Q: What does harmonic transition-state theory on optB88-vdW//rev-vdW-DF2 give for NH3_ads + O_ads → NH2_ads + OH_ads on mixed Al/Cu-terminated θ-CuAl2(101) (remark: the same calculation in rev-vdW-DF2 missed its lab check on barriers; the surface itself rearranges)?
A: The log10 of the forward rate constant in s⁻¹ at 200 °C, per site at unit coverages is 5.4, the log10 of the forward rate constant in s⁻¹ at 300 °C, per site at unit coverages is 6.5, the log10 of the forward rate constant in s⁻¹ at 400 °C, per site at unit coverages is 7.3 and the log10(k_rev/s⁻¹) at 300 °C, per site at unit coverages is 10.4.

Q: What does harmonic transition-state theory on rev-vdW-DF2 give for the decomposition of chemisorbed or physisorbed CH3C(O)CHC(CH2)O to surface-bound CH2C(O)CHC(CH2)O and H on Al/Ru-terminated RuAl(110) (remark: this method missed its lab check on barriers)?
A: The log10 k_fwd (s⁻¹) at 200 °C is 9.8, the log10 k_fwd (s⁻¹) at 300 °C is 10.3, the log10 k_fwd (s⁻¹) at 400 °C is 10.7 and the log10(k_rev/s⁻¹) at 300 °C, per site at unit coverages is 8.0.

Task: estimate the harmonic transition-state theory on optB88-vdW//rev-vdW-DF2 result for the dissociation of Mo(PF3)6* into Mo(PF3)5* and PF3* on Mo/N-terminated β-Mo2N(001) (remark: the same calculation in rev-vdW-DF2 missed its lab check on barriers; a lower path, on which other bonds change too, may exist; only an estimate, as no saddle converged; further bonds break past the saddle).
Answer: log10 k_fwd (s⁻¹) at 200 °C 5.3, log10 k_fwd (s⁻¹) at 300 °C 6.4, log10 k_fwd (s⁻¹) at 400 °C 7.2, log10(k_rev/s⁻¹) at 300 °C, per site at unit coverages -13.0 and log10 γ at 300 °C, γ = reaction probability per gas-surface collision -4.3

Task: estimate the harmonic transition-state theory on r²SCAN+rVV10//rev-vdW-DF2 result for the surface reaction HCOOH_ads → HCOO_ads + H_ads on Ru(0001) with 5.9 × 10¹⁴ cm⁻² of preadsorbed CO (surface cell area 1.02 nm²) (remark: the same calculation in rev-vdW-DF2 missed its lab check on clean surfaces' barriers).
Answer: log10 k_fwd (s⁻¹) at 200 °C 10.6, log10 k_fwd (s⁻¹) at 300 °C 11.1, log10 k_fwd (s⁻¹) at 400 °C 11.5 and log10(k_rev/s⁻¹) at 300 °C, per site at unit coverages 1.4

Q: What does harmonic transition-state theory on optB88-vdW//rev-vdW-DF2 give for the reaction NiCp2* → Ni(Cp)* + (Cp)* on Ni/Si-terminated NiSi(111) precovered with 1.3 (Cp) per nm² (1.54 nm² cell) (remark: the same calculation in rev-vdW-DF2 missed its lab check on clean surfaces' barriers; the saddle is mainly another motion than the bond's breaking; may be too fast, as any rise to the separated fragments isn't counted)?
A: The log10 k_fwd (s⁻¹) at 200 °C is 4.8, the log10 k_fwd (s⁻¹) at 300 °C is 6.4 and the log10 k_fwd (s⁻¹) at 400 °C is 7.6.

Q: What does harmonic transition-state theory on optB88-vdW//rev-vdW-DF2 give for the reaction Ti(CH3CH(CH3)O)2* + H* → Ti(CH3CH(CH3)O)* + CH3CH(CH3)OH* on Si/Ti-terminated Ti5Si3(0001) (remark: the same calculation in rev-vdW-DF2 missed its lab check on barriers; the program warned about an electronic state)?
A: The log10 of the forward rate constant in s⁻¹ at 200 °C, per site at unit coverages is -20.1, the log10 of the forward rate constant in s⁻¹ at 300 °C, per site at unit coverages is -14.1, the log10 of the forward rate constant in s⁻¹ at 400 °C, per site at unit coverages is -10.0 and the log10(k_rev/s⁻¹) at 300 °C, per site at unit coverages is 8.2.

Task: estimate the harmonic transition-state theory on rev-vdW-DF2 result for the splitting of surface-bound CH3OH into surface-bound CH3O and H on the rhodium (111) surface already carrying 1.9 ethylcyclopentadienyl ligands per square nanometer (surface cell area 1.57 nm²) (remark: this method missed its lab check on clean surfaces' barriers).
Answer: log10 k_fwd (s⁻¹) at 200 °C 5.6, log10 k_fwd (s⁻¹) at 300 °C 6.7, log10 k_fwd (s⁻¹) at 400 °C 7.5 and log10(k_rev/s⁻¹) at 300 °C, per site at unit coverages 6.8

Task: estimate the harmonic transition-state theory on optB88-vdW//rev-vdW-DF2 result for the reaction iPr-dad* + O* → CH3CH(CH3)NCHCHNC(CH3)CH3* + OH* on Ni(111) (iPr-dad: 1,4-diisopropyl-1,4-diazabutadiene) (remark: the same calculation in rev-vdW-DF2 missed its lab check on barriers).
Answer: log10 of the forward rate constant in s⁻¹ at 200 °C, per site at unit coverages 3.6, log10 of the forward rate constant in s⁻¹ at 300 °C, per site at unit coverages 5.3, log10 of the forward rate constant in s⁻¹ at 400 °C, per site at unit coverages 6.5 and log10(k_rev/s⁻¹) at 300 °C, per site at unit coverages 4.4

Q: What does harmonic transition-state theory on r²SCAN+rVV10//rev-vdW-DF2 give for the reaction Ir(EtCp)* + O* → Ir* + cyclo[C(CH2CH3)(O)CHCHCHCH]* on Ir(100) (remark: the same calculation in rev-vdW-DF2 missed its lab check on barriers; only an estimate, as no saddle converged)?
A: The log10 of the forward rate constant in s⁻¹ at 200 °C, per site at unit coverages is -17.8, the log10 of the forward rate constant in s⁻¹ at 300 °C, per site at unit coverages is -12.6, the log10 of the forward rate constant in s⁻¹ at 400 °C, per site at unit coverages is -8.9 and the log10(k_rev/s⁻¹) at 300 °C, per site at unit coverages is -5.0.

Q: What does harmonic transition-state theory on rev-vdW-DF2 give for CH2CN(ads) → CHCN(ads) + H(ads) on Al/Cu-terminated η2-CuAl(001) in the b < c < a axis setting (remark: this method missed its lab check on barriers)?
A: The log10 k_fwd (s⁻¹) at 200 °C is 1.9, the log10 k_fwd (s⁻¹) at 300 °C is 3.9, the log10 k_fwd (s⁻¹) at 400 °C is 5.2 and the log10(k_rev/s⁻¹) at 300 °C, per site at unit coverages is 5.7.

Q: What does harmonic transition-state theory on RPBE//rev-vdW-DF2 give for the surface step Pt(CH2CHCH2)2* + O* → Pt(CH2CHCH2)* + CH2CH(CH2)O* on the (111) face of platinum (remark: a much lower path may exist; only an estimate, as no saddle converged)?
A: The log10 of the forward rate constant in s⁻¹ at 200 °C, per site at unit coverages is -4.6, the log10 of the forward rate constant in s⁻¹ at 300 °C, per site at unit coverages is -1.0, the log10 of the forward rate constant in s⁻¹ at 400 °C, per site at unit coverages is 1.6 and the log10(k_rev/s⁻¹) at 300 °C, per site at unit coverages is -2.1.

Task: estimate the harmonic transition-state theory on optB88-vdW//rev-vdW-DF2 result for the CN–H bond-breaking step CNH* → CN* + H* on Al-terminated D023-ZrAl3(110) (remark: the same calculation in rev-vdW-DF2 missed its lab check on barriers).
Answer: log10 k_fwd (s⁻¹) at 200 °C 5.6, log10 k_fwd (s⁻¹) at 300 °C 7.0, log10 k_fwd (s⁻¹) at 400 °C 8.0 and log10(k_rev/s⁻¹) at 300 °C, per site at unit coverages 1.5

Q: What does harmonic transition-state theory on rev-vdW-DF2 give for the elementary step H2O* + * → OH* + H* on NiAl(100) with Al termination (remark: this method missed its lab check on barriers)?
A: The log10 k_fwd (s⁻¹) at 200 °C is 11.2, the log10 k_fwd (s⁻¹) at 300 °C is 11.4, the log10 k_fwd (s⁻¹) at 400 °C is 11.6, the log10(k_rev/s⁻¹) at 300 °C, per site at unit coverages is -2.3 and the log10 γ at 300 °C, γ = reaction probability per gas-surface collision is 0.0.

Task: estimate the harmonic transition-state theory on rev-vdW-DF2 result for SiF3(ads) → SiF2(ads) + F(ads) on HfSi(210) (Si termination, b < c < a setting) (remark: this method missed its lab check on barriers).
Answer: log10 k_fwd (s⁻¹) at 200 °C 10.3, log10 k_fwd (s⁻¹) at 300 °C 10.8, log10 k_fwd (s⁻¹) at 400 °C 11.1 and log10(k_rev/s⁻¹) at 300 °C, per site at unit coverages 10.3

Task: estimate the harmonic transition-state theory on RPBE//rev-vdW-DF2 result for the decomposition of surface-bound MoO2I2 to surface-bound MoO2I and I on Mo(110) with 10.7 coadsorbed H atoms per nm² (surface cell area 1.12 nm²) (remark: it may split as it lands; may be too fast, as any rise to the separated fragments isn't counted).
Answer: log10 k_fwd (s⁻¹) at 200 °C 11.8, log10 k_fwd (s⁻¹) at 300 °C 11.9 and log10 k_fwd (s⁻¹) at 400 °C 11.9

Task: estimate the harmonic transition-state theory on RPBE//rev-vdW-DF2 result for the MoSi2(110) surface step CH3CCH3(a) → CH3CCH2(a) + H(a) (tetragonal phase, Mo/Si-terminated).
Answer: log10 k_fwd (s⁻¹) at 200 °C 7.2, log10 k_fwd (s⁻¹) at 300 °C 8.2, log10 k_fwd (s⁻¹) at 400 °C 8.9 and log10(k_rev/s⁻¹) at 300 °C, per site at unit coverages 8.7

Q: What does harmonic transition-state theory on rev-vdW-DF2 give for adsorbed CHCHCH splitting into adsorbed C2H2 and CH on the C54-TiSi2(131) slab (Si/Ti-terminated, axes a < b < c) (remark: this method missed its lab check on barriers; a much lower path may exist)?
A: The log10 k_fwd (s⁻¹) at 200 °C is 0.6, the log10 k_fwd (s⁻¹) at 300 °C is 2.9, the log10 k_fwd (s⁻¹) at 400 °C is 4.5 and the log10(k_rev/s⁻¹) at 300 °C, per site at unit coverages is 2.5.

Q: What does harmonic transition-state theory on rev-vdW-DF2 give for SiH2I2* dissociation to SiHI2* and H* on the Co/Si-terminated CoSi(100) surface at a preadsorbed CO coverage of 3.4 nm⁻² (surface cell area 1.17 nm²) (remark: this method missed its lab check on clean surfaces' barriers; an adsorbed state may be short-lived)?
A: The log10 k_fwd (s⁻¹) at 200 °C is 10.9, the log10 k_fwd (s⁻¹) at 300 °C is 11.4 and the log10 k_fwd (s⁻¹) at 400 °C is 11.7.

Task: estimate the harmonic transition-state theory on r²SCAN+rVV10//rev-vdW-DF2 result for the reaction Al(CH3)2Cl* → Al(CH3)2* + Cl* on Al-terminated γ-TiAl(110) precovered with 8.8 CH3 per nm² (surface cell area 1.37 nm²) (remark: the same calculation in rev-vdW-DF2 missed its lab check on clean surfaces' barriers; the surface itself rearranges; the layer rearranges into a lower form than its reference; an adsorbed state may be short-lived; the layer has a lower arrangement that the search missed; the barrier may be too high, as the path starts above the reactants' lowest state; the saddle has no imaginary mode on a rigid slab; counts from the reactant's rearranged layer; the top may be too high, as its layer is in a higher form than the reactant's; the search may have missed a lower arrangement of the layer; may include a further rebuilding of the surface; the layer is metastable; the slab's lower magnetic state isn't used; may be too fast, as any rise to the separated fragments isn't counted).
Answer: log10 k_fwd (s⁻¹) at 200 °C -0.3, log10 k_fwd (s⁻¹) at 300 °C 2.0 and log10 k_fwd (s⁻¹) at 400 °C 3.6

Task: estimate the harmonic transition-state theory on rev-vdW-DF2 result for Si3H8* dissociation into SiH3SiH2SiH2* and H* on the Si-terminated (112) surface of tetragonal WSi2 with 8.0 preadsorbed Cl atoms per nm² (surface cell area 1.24 nm²) (remark: this method missed its lab check on clean surfaces' barriers; the surface itself rearranges; the layer rearranges into a lower form than its reference; the layer has a lower arrangement that the search missed; counts from the reactant's rearranged layer; the top may be too high, as its layer is in a higher form than the reactant's; may include a further rebuilding of the surface).
Answer: log10 k_fwd (s⁻¹) at 200 °C 3.4, log10 k_fwd (s⁻¹) at 300 °C 4.6 and log10 k_fwd (s⁻¹) at 400 °C 5.5